{"formula": "tetragonal Nb₂Ta₂CN₃", "sg": "P4/mmm", "case": "at 8 GPa", "xc": "DFT (PBEsol)", "computed bandgap [eV]": 0.00}
{"formula": "tetragonal SnSi₂CGe₂", "sg": "I4̄m2", "xc": "LAK", "ΔEf [eV atom⁻¹]": 0.52}